{"compound": "ordered Hf0.5Zr0.5O2", "space_group": "Pc, monoclinic", "system": "Mg–H complex (Mg_Hf–H_i), polar orthorhombic phase, Hf and Zr in alternate (001) planes, charge 0, spin 1/2, about C1 symmetry, nucleus: Hf with 7 O at 2.02 to 2.27 Å, 2.27 Å from the atom with the most spin", "method": "r²SCAN on HSE06 geometries", "remark": "this charge is never the stable one; the isotropic part lacks core polarization", "Hf-177 isotropic HFCC [MHz]": -15.1, "¹⁷⁷Hf anisotropic hyperfine parameter b (A∥ = a + 2b) [MHz]": -0.52}
{"compound": "m-HfO2", "system": "C–Ca complex (C_O–Ca_Hf), charge -1, spin 1/2, on the O site with 3 Hf at a mean 2.08 Å, about C1 symmetry, nucleus: Hf with 7 O at 2.04 to 2.23 Å, 3.11 Å from the atom with the most spin", "method": "PBEsol on HSE06 geometries", "remark": "the isotropic part lacks core polarization", "Hf-177 isotropic HFCC [MHz]": 28.0, "¹⁷⁷Hf anisotropic hyperfine parameter b (A∥ = a + 2b) [MHz]": 2.01}
{"compound": "ZnGaInO4", "space_group": "P2/m, monoclinic", "system": "Hf–Zn complex (Hf_In–Zn_Ga), Ga and Zn ordered in rows, charge +1, spin 1/2, on the In site with 6 O at a mean 2.19 Å, about Cs symmetry, nucleus: Hf with 7 O at 2.08 to 2.33 Å, part of the defect, 6.18 Å from the atom with the most spin", "method": "PBEsol on HSE06 geometries", "remark": "not a gapped ground state in this method; the isotropic part lacks core polarization", "Hf-177 isotropic HFCC [MHz]": -0.79, "¹⁷⁷Hf anisotropic hyperfine parameter b (A∥ = a + 2b) [MHz]": 0.08}
{"compound": "zircon-type HfSiO4", "system": "B–vacancy complex (B_Si–V_O), charge +2, spin 1/2, about Cs symmetry, nucleus: Hf with 8 O at 2.10 to 2.31 Å, 4.07 Å from the atom with the most spin", "method": "PBEsol on HSE06 geometries", "remark": "the isotropic part lacks core polarization", "Hf-177 isotropic HFCC [MHz]": -6.93, "¹⁷⁷Hf anisotropic hyperfine parameter b (A∥ = a + 2b) [MHz]": 1.36}
{"compound": "cubic Y2O3", "space_group": "Ia-3", "system": "Hf on Y's site next to a vacancy of Y, charge -1, spin 1/2, on the Y site with 6 O at a mean 2.28 Å and the Y site with 6 O at a mean 2.28 Å, about C1 symmetry, nucleus: Hf with 6 O at 1.98 to 2.27 Å, part of the defect, 5.67 Å from the atom with the most spin", "method": "DD-PBE0 on HSE06 geometries", "remark": "this charge is never the stable one; the isotropic part lacks core polarization", "Hf-177 isotropic HFCC [MHz]": -0.02, "¹⁷⁷Hf anisotropic hyperfine parameter b (A∥ = a + 2b) [MHz]": 0.02}
{"compound": "AlN", "system": "Ca–Hf complex (Ca_Al–Hf_Al), charge -1, spin 1/2, about C1 symmetry, nucleus: Hf with 5 N at 2.01 to 2.89 Å, part of the defect and with the most spin", "method": "HSE06", "remark": "hardly checked against measurements for such a metal; the orbital term is left out, and may be large; the isotropic part lacks core polarization", "Hf-177 isotropic HFCC [MHz]": 128, "¹⁷⁷Hf anisotropic hyperfine parameter b (A∥ = a + 2b) [MHz]": 21.1}
{"compound": "quartz (SiO2)", "space_group": "P3221, trigonal", "system": "Ge–Hf complex (Ge_Si–Hf_Si), charge -1, spin 1/2, about C1 symmetry, nucleus: Hf with 5 O at 1.92 to 2.55 Å, part of the defect, 3.14 Å from the atom with the most spin", "method": "DD-PBE0 on HSE06 geometries", "remark": "a lower, rearranged state exists; the isotropic part lacks core polarization", "Hf-177 isotropic HFCC [MHz]": 2.37, "¹⁷⁷Hf anisotropic hyperfine parameter b (A∥ = a + 2b) [MHz]": 0.22}